Calculated properties

At the DFT-LDA level, the AbbA AcB structure of the antiparallel (AP) bilayer with MgCl2 above GaS (sites lettered from the bottom, anions in capitals, strained to a common lattice) (remark: not checked against measurements) shows a ΔE_stack w.r.t. AbbA BaC of 40.05 meV per unit cell, an interlayer spacing d (between the facing atomic planes) of 3.643 Å and a ΔV (top vacuum − bottom vacuum) of 38.4 mV.